First-principles data

With r2SCAN, we obtain for orthorhombic C1 S2 Sc4 (Cmmm) (fixed Y$_{4}$CS$_{2}$ cell) an electron-phonon resistivity at 300 K of 111.2 micro-ohm cm. With PBEsol, we obtain for orthorhombic ordered Mo$_{0.375}$W$_{0.625}$ (Cmmm) a near-Fermi-level density of states (DOS, window half-width ≈ 0.2 eV) of 0.481 states/eV per atom. With PBEsol, we obtain for Hg2MgSe2Te (I-4m2) a calculated electronic band gap of 0.00 eV. With r²SCANh+SOC, we obtain for monoclinic Cd1 Hg2 S5 Se1 Zn3 (Cm) (+3.6% (001) biaxial strain) a calculated minimum direct energy gap of 1.306 eV, an E(ε) − E(0) of 20.88 meV/atom and an average in-plane stress (tensile positive) of 3.985 GPa. With BEEF-vdW, we obtain for AuBiIn (F-43m) an average volume per atom of 28.6 Å³ per atom. With HISS, we obtain for monoclinic Mg1 Pb2 S4 Sn1 (P2/m) (+2.4% uniaxial strain parallel to [100]) an average volume per atom of 23.9 Å³ per atom. With r2SCAN, we obtain for hexagonal Ba1 Cd1 O1 Se1 (P6$_{3}$mc) (+0.75% (0001) biaxial strain) an E(ε) − E(0) of 0.861 meV/atom and an average in-plane stress (tensile positive) of 0.712 GPa. Calculations on tetragonal K1 Mg4 Sb3 (P4/mmm) with AM05 (remark: without LO-TO splitting) yield a highest-frequency Γ mode without LO–TO splitting of 277 cm^-1. With PBEsol, we obtain for tetragonal Ta1 Zr1 (P4/nmm) (fixed ZrMo cell) a basal-plane ρλ of 4.915 10⁻¹⁶ Ω m² and a ρλ along the c-axis of 9.021 10⁻¹⁶ Ω m². Calculations on rhombohedral cadmium thioaluminate (R$\bar{3}$m) with MACE-MPA-0+D3(BJ) (machine-learned potential) yield a lowest zone-centre optic mode frequency (negative when imaginary) of 53.45 cm^-1. Calculations on monoclinic Se2 Te6 Ti1 Zr3 (P2/m) with HSE06+D3(BJ) yield a calculated electronic band gap of 0.00 eV. Calculations on VS2 (R-3m) (-1.6% biaxial strain in the (0001) plane) with LDA (VWN) yield a calculated electronic band gap of 0.00 eV. Calculations on trigonal In3 P1 Sb2 (P3m1) with PET-OMat-S (machine-learned potential) yield a formation energy of -0.11 eV atom⁻¹. Calculations on monoclinic CaGe$_{2}$O$_{5}$ with r²SCAN+D3(BJ)-ATM yield a lowest zone-centre optic mode frequency (negative when imaginary) of 81.07 cm^-1, a direction-averaged optical dielectric constant of 3.534 and a zero-frequency electronic refractive index (directional average) of 1.880. Calculations on cubic calcium hexafluorosilicate (Fm$\bar{3}$m) with HSE06 yield a K$_{0}$ of 66 GPa. With r2SCAN, we obtain for tetragonal Ga1 Ni2 Pd1 (P4/mmm) a lowest zone-centre optic mode frequency (negative when imaginary) of 125.0 cm^-1. Calculations on Mg2Zr2Zn (I4/mmm) with PET-MAD-S 1.6 (machine-learned potential) yield an elastic constant C$_{44}$ of 56.98 GPa, a ν$_{H}$ of 0.328, an aggregate compressional wave velocity V$_{P}$ of 4.455 km/s, a speed of sound (shear waves, polycrystal) of 2.254 km/s and a Debye temperature from elastic constants of 273.9 K. Calculations on monoclinic Cs2 In1 Te2 Tl1 (Pm) (SL with (m, n) = (2, 2)) with r2SCAN yield a direction-averaged optical dielectric constant of 6.275 and a zero-frequency electronic refractive index (directional average) of 2.505. With r2SCAN, we obtain for hexagonal Al5 C3 N1 (P6$_{3}$mc) (-0.5% uniaxial strain parallel to [11$\bar{2}$0]) a static relative permittivity of 13.9. With HSE12s, we obtain for orthorhombic Ba1 La2 Zn2 (Cmmm) (fixed BaCa$_{2}$Zn$_{2}$ cell) a lowest zone-centre optic mode frequency (negative when imaginary) of 32.54 cm^-1. With LAK, we obtain for Th4N4BrCl3 (I4mm) (remark: doubtful: it includes the strain energy of another functional's geometry) an energy relative to the composition-weighted average of ThNCl and ThNBr in their P4/nmm forms of 8.619 meV/atom. With MACE-MPA-0+D3(BJ) (machine-learned potential), we obtain for Cs2SnHgBr6 (R-3) (+2.4% biaxial strain in the (0001) plane) an E(ε) − E(0) of 4.321 meV/atom and an average in-plane stress (tensile positive) of 0.776 GPa. With r²SCAN+rVV10, we obtain for monoclinic I3 Mg1 Tl1 (P2$_{1}$/m) an average volume per atom of 36.8 Å³ per atom. Calculations on tetragonal Cd2 O1 Te1 (P$\bar{4}$m2) with r2SCAN yield an average volume per atom of 23.8 Å³ per atom. Calculations on tetragonal Mg3 Rh4 Ti1 (P4/mmm) with HSE06 yield a lowest zone-centre optic mode frequency (negative when imaginary) of 135.0 cm^-1. With PET-MAD-S 1.6 (machine-learned potential), we obtain for orthorhombic Mo3 Ti1 (Immm) an average volume per atom of 15.7 Å³ per atom. Calculations on tetragonal Ag5 Y1 (P4/mmm) with optB88-vdW (remark: doubtful: it includes the strain energy of another functional's geometry) yield a formation energy of -0.13 eV atom⁻¹. Calculations on triclinic ordered BaAs$_{0.5}$P$_{3.5}$ (P1) with PET-OMAD-S (machine-learned potential) yield an average volume per atom of 25.0 Å³ per atom. With PBEsol, we obtain for tetragonal Al1 Mg1 Pt2 Sr1 (I$\bar{4}$m2) an elastic constant C$_{33}$ of 146.2 GPa, an elastic constant C$_{44}$ of 31.49 GPa, a ν$_{H}$ of 0.352, an aggregate compressional wave velocity V$_{P}$ of 3.891 km/s, a speed of sound (shear waves, polycrystal) of 1.857 km/s and a Debye temperature from elastic constants of 228.3 K. With PBEsol, we obtain for cubic Co4 Ga1 Hf3 (Im$\bar{3}$m) a K$_{0}$ of 172 GPa. Calculations on tetragonal ordered NiAl$_{0.5}$Ga$_{0.5}$ (P4/mmm) with HSE06 yield a near-Fermi-level density of states (DOS, window half-width ≈ 0.2 eV) of 0.291 states/eV per atom and a ⟨v$_{F}$⟩ of 9.443 10⁵ m/s. Calculations on Ba3SSe2 (P-3m1) with GLLB-SC yield a m$_{e}$* of 0.44 m₀.